DFT results

| Formula | Symmetry | System | Method | Remark | Result |
|---|---|---|---|---|---|
| filled β-cristobalite-type CsTaN2 | Fd-3m | - | DFT-r2SCAN | - | strong-absorption onset (α = 10 μm⁻¹) 2.700 eV; optical reflectance for 589 nm light 21.64 %; 589 nm refractive index 2.740; imaginary refractive index (589 nm) 0.000; 193 nm refractive index 2.041; imaginary refractive index (193 nm) 0.642 |
| SnAlAuSe₄ | I4̄ | - | DFT-r2SCAN | - | strong-absorption onset (α = 10 μm⁻¹) 1.698 eV; optical reflectance for 589 nm light 24.87 %; 589 nm refractive index 2.664; imaginary refractive index (589 nm) 0.871; 193 nm refractive index 2.169; imaginary refractive index (193 nm) 1.708 |
| Nb₂CdO₆ | C2/m | - | DFT-PBEsol | - | strong-absorption onset (α = 10 μm⁻¹) 4.123 eV; optical reflectance for 589 nm light 15.76 %; 589 nm refractive index 2.317; imaginary refractive index (589 nm) 0.000; 193 nm refractive index 1.802; imaginary refractive index (193 nm) 1.289 |
| antifluorite ReK₂Cl₆ | Fm3̄m | - | WC | not the ground state | strong-absorption onset (α = 10 μm⁻¹) 2.806 eV; optical reflectance for 589 nm light 14.05 %; 589 nm refractive index 2.199; imaginary refractive index (589 nm) 0.000; 193 nm refractive index 1.985; imaginary refractive index (193 nm) 0.586 |
| HfAg₂Br₅I | I4mm | - | r2SCAN+rVV10 | - | strong-absorption onset (α = 10 μm⁻¹) 2.978 eV; optical reflectance for 589 nm light 15.01 %; 589 nm refractive index 2.265; imaginary refractive index (589 nm) 0.002; 193 nm refractive index 2.430; imaginary refractive index (193 nm) 1.039 |
| O3-ScNaO₂ | R3̄m | - | DFT-PBEsol | - | strong-absorption onset (α = 10 μm⁻¹) 4.694 eV; optical reflectance for 589 nm light 12.37 %; 589 nm refractive index 2.085; imaginary refractive index (589 nm) 0.000; 193 nm refractive index 2.343; imaginary refractive index (193 nm) 0.876 |
| AlLiTl₂H₆ | Fm3̄m | - | LAK | - | strong-absorption onset (α = 10 μm⁻¹) 3.819 eV; optical reflectance for 589 nm light 18.84 %; 589 nm refractive index 2.534; imaginary refractive index (589 nm) 0.000; 193 nm refractive index 1.297; imaginary refractive index (193 nm) 2.574 |
| Cs2PbZn2S4 | C2/m | - | DFT-HSE06 | - | strong-absorption onset (α = 10 μm⁻¹) 3.804 eV; optical reflectance for 589 nm light 17.30 %; 589 nm refractive index 2.424; imaginary refractive index (589 nm) 0.000; 193 nm refractive index 1.857; imaginary refractive index (193 nm) 1.490 |
| Sn₃GeTe₄ | P2/c | -1.5% uniaxial strain along [001] | DFT-HSE06 | - | strong-absorption onset (α = 10 μm⁻¹) 0.888 eV; optical reflectance for 589 nm light 73.54 %; 589 nm refractive index 4.059; imaginary refractive index (589 nm) 5.980; 193 nm refractive index 1.361; imaginary refractive index (193 nm) 1.690 |
| Al₄GaInSb₄P₂ | Cm | - | DFT-r2SCAN | - | strong-absorption onset (α = 10 μm⁻¹) 2.340 eV; optical reflectance for 589 nm light 34.61 %; 589 nm refractive index 3.841; imaginary refractive index (589 nm) 0.244; 193 nm refractive index 1.002; imaginary refractive index (193 nm) 2.409 |
| Li₂Ge₂Se₃ | C2/m | - | DFT-r2SCAN | - | strong-absorption onset (α = 10 μm⁻¹) 1.660 eV; optical reflectance for 589 nm light 43.15 %; 589 nm refractive index 4.451; imaginary refractive index (589 nm) 1.266; 193 nm refractive index 1.488; imaginary refractive index (193 nm) 1.756 |
| Tl₂PtF₆ | P3̄m1 | +3% uniaxial strain along [1-100] | r2SCANh | - | strong-absorption onset (α = 10 μm⁻¹) 3.767 eV; optical reflectance for 589 nm light 10.06 %; 589 nm refractive index 1.929; imaginary refractive index (589 nm) 0.000; 193 nm refractive index 2.498; imaginary refractive index (193 nm) 0.288 |
| ZrHf₂SiO₈ | P4̄2m | - | DFT-r2SCAN | - | strong-absorption onset (α = 10 μm⁻¹) 5.730 eV; optical reflectance for 589 nm light 13.18 %; 589 nm refractive index 2.140; imaginary refractive index (589 nm) 0.000; 193 nm refractive index 2.646 |
| LiAgAl2Sn2Se8 | Imm2 | +1.5% uniaxial strain along [001] | TASK | - | strong-absorption onset (α = 10 μm⁻¹) 3.066 eV; optical reflectance for 589 nm light 21.12 %; 589 nm refractive index 2.662; imaginary refractive index (589 nm) 0.298; 193 nm refractive index 2.709; imaginary refractive index (193 nm) 1.891 |
| CdZnSi2O6 | P3m1 | - | B3LYP | - | strong-absorption onset (α = 10 μm⁻¹) 4.557 eV; optical reflectance for 589 nm light 11.33 %; 589 nm refractive index 2.014; imaginary refractive index (589 nm) 0.041; 193 nm refractive index 1.966; imaginary refractive index (193 nm) 0.435 |
| BiSF | P3m1 | - | mBJ | - | strong-absorption onset (α = 10 μm⁻¹) 3.296 eV; optical reflectance for 589 nm light 22.27 %; 589 nm refractive index 2.787; imaginary refractive index (589 nm) 0.003; 193 nm refractive index 2.089; imaginary refractive index (193 nm) 2.442 |